crystal & symmetry & functional & result \\
\hline
BaCuNpS4 & P21/m & r²SCAN & net magnetic moment μ 0.45 μB/atom \\
HgBiAs & R3m, rhombohedral & r2SCAN+rVV10 & average volume of mercury atoms by Bader partitioning 32.2 Å3; average volume of bismuth atoms by Bader partitioning 30.1 Å3; average volume of arsenic atoms by Bader partitioning 26.0 Å3 \\